Relaxed structures from a DFT study of the reaction SiH3CH3* → CH3* + SiH3* on Ni-terminated δ-Ni2Si(100) (axes b < a < c) precovered with 13.4 Si per nm²

They can include metastable forms and reference structures, such as a clean host or a free molecule. Learned potentials proposed many of the starting structures, and made any amorphous part.

A slab (Ni48Si38), relaxed in rev-vdW-DF2 with the first 32 atoms held:
86
Lattice="10.2355 0 0 -0.551 10.2207 0 0 0 27.5" pbc="T T F"
Ni 0.311 1.679 6
Ni 7.85 4.234 6
Ni 5.154 6.789 6
Ni 2.457 9.344 6
Ni 4.737 0.949 6.646
Ni 2.041 3.504 6.646
Ni 9.58 6.059 6.646
Ni 6.883 8.614 6.646
Si 9.008 0.055 6.872
Si 6.311 2.61 6.872
Si 3.615 5.165 6.872
Si 0.918 7.72 6.872
Si 2.542 1.332 7.232
Si -0.155 3.887 7.232
Si 7.384 6.443 7.232
Si 4.687 8.998 7.232
Ni 8.507 2.226 7.459
Ni 5.81 4.782 7.459
Ni 3.114 7.337 7.459
Ni 0.417 9.892 7.459
Ni 6.777 0.401 8.104
Ni 4.081 2.956 8.104
Ni 1.384 5.511 8.104
Ni 8.923 8.067 8.104
Ni 0.762 2.154 8.508
Ni 8.3 4.709 8.508
Ni 5.604 7.264 8.508
Ni 2.907 9.819 8.508
Ni 9.268 0.329 9.154
Ni 6.571 2.884 9.154
Ni 3.874 5.439 9.154
Ni 1.178 7.994 9.154
Si 5.002 1.225 9.315
Si 2.303 3.787 9.293
Si 9.849 6.339 9.312
Si 7.142 8.895 9.292
Si 8.777 2.487 9.729
Si 6.053 5.069 9.713
Si 3.368 7.616 9.7
Si 0.693 10.159 9.698
Ni 2.803 1.606 9.911
Ni 0.111 4.164 9.911
Ni 7.649 6.728 9.886
Ni 4.932 9.263 9.93
Ni 7.244 0.859 10.59
Ni 4.527 3.478 10.638
Ni 1.878 6.049 10.67
Ni 9.436 8.585 10.674
Ni 7.793 4.206 11.003
Ni 0.269 1.545 11.114
Ni 5.025 6.707 11.132
Ni 2.34 9.201 11.192
Ni 2.01 3.482 11.548
Ni 6.869 8.547 11.547
Ni 4.66 0.912 11.591
Ni 9.512 6.014 11.561
Si 6.232 2.52 11.908
Si 8.384 10.183 12.036
Si 2.455 1.29 12.134
Si 3.548 5.085 12.101
Si 7.291 6.36 12.099
Si 0.812 7.638 12.099
Si 10.021 3.82 12.151
Si 4.652 8.926 12.174
Ni 8.442 2.236 12.426
Ni 5.844 4.679 12.565
Ni 3.143 7.291 12.818
Ni 0.353 9.915 12.809
Ni 6.731 0.299 13.033
Ni 1.263 5.415 13.047
Ni 3.915 2.878 13.231
Ni 8.782 7.851 13.188
Si 2.429 9.346 13.704
Si 0.077 1.584 13.853
Si 5.065 6.564 13.859
Si 7.561 3.924 14.041
Si 4.663 0.858 14.091
Si 1.802 3.343 14.055
Si 9.304 5.713 14.064
Si 6.709 8.403 14.052
Si 1.727 7.108 14.649
Si 8.071 1.654 14.694
Si 5.144 4.26 14.785
Si -0.073 8.795 14.871
Si 6.51 0.034 15.465
Si 0.937 5.083 15.529
